First-principles data

## W3S8O in Cmmm, orthorhombic, at 8 gigapascals
DFT-PBEsol results
remark: without LO-TO splitting
top optical phonon: 611 cm-1

## LaCo2Al in R-3m, rhombohedral
DFT-r2SCAN results
remark: without LO-TO splitting
top optical phonon: 388 cm-1

## In2AlNSb2 in P3m1, at 4 GPa
DFT-r2SCAN results
density of states within about 0.2 eV of the Fermi level: 0.159 states/eV per atom
Drude plasma energy (mean over directions): 2.284 eV
Drude plasma energy (in the basal plane): 2.490 eV
Drude plasma energy (along c): 1.803 eV
resistivity times mean free path, ρλ (mean over directions): 57.19 10⁻¹⁶ Ω m²
resistivity times mean free path, ρλ (in the basal plane): 49.35 10⁻¹⁶ Ω m²

## CdHgZnS3 in P3m1
PET-MAD-S 1.6 (machine-learned potential) results
bulk modulus: 62 GPa

## PtNiCu2Al4 in Pmmm, orthorhombic
DFT-r2SCAN results
lattice constant a: 2.971 Å
lattice constant b: 5.875 Å
lattice constant c: 5.963 Å
density: 7.798 g/cm³
mean distance to the nearest neighbour: 2.545 Å

## Ti3Pd in Pm-3n, cubic
DFT-PBEsol results
volume: 15.6 Å³/atom

## BeTe in Cmc21, orthorhombic
PET-OMAD-S (machine-learned potential) results
elastic Debye temperature: 329.5 K

## KNaPb2Br6 in R3
PET-OMat-S+D3(BJ) (machine-learned potential) results
elastic constant C44: 6.46 GPa
Poisson's ratio (Hill average): 0.388
longitudinal speed of sound in a polycrystal: 2.446 km/s
transverse speed of sound in a polycrystal: 1.048 km/s
elastic Debye temperature: 107.4 K

## AuO2F6 in P-1, triclinic, at 3 gigapascals
vdW-DF-C09 results
net moment: 0.11 μB/atom

## Sr2Sc3InO8 in Cm, monoclinic
DFT-HSE06 results
remark: without LO-TO splitting
top optical phonon: 664 cm-1

## Ta2WMoN4 in Pmm2
DFT-PBEsol results
density of states within about 0.2 eV of the Fermi level: 0.384 states/eV per atom
shear modulus (Hill average): 190.2 GPa
Young's modulus (Hill average): 488.1 GPa
Poisson's ratio (Hill average): 0.283
longitudinal speed of sound in a polycrystal: 6.688 km/s
transverse speed of sound in a polycrystal: 3.678 km/s

## CaPbF6 in Fm-3m, cubic, at 2 gigapascals
GW (G0W0 from r²SCAN) results
theoretical smallest direct gap: 7.712 eV

## LaRh2Si2P in I4/mmm, tetragonal
DFT-PBEsol results
remark: without LO-TO splitting
top optical phonon: 475 cm-1

## La2Pd2PBiO2 in P4mm, tetragonal, at 10 gigapascals
r²SCAN+D3(BJ)-ATM results
density of states within about 0.2 eV of the Fermi level: 0.392 states/eV per atom

## Fr2Na3BrCl4 in Cm, monoclinic
DFT-r2SCAN results
mean distance from Br to its 2 nearest neighbours: 2.821 Å
mean distance from Cl to its 2 nearest neighbours: 2.810 Å

## BaHgPH in P4/nmm
DFT-PBEsol results
remark: without LO-TO splitting
top optical phonon: 789 cm-1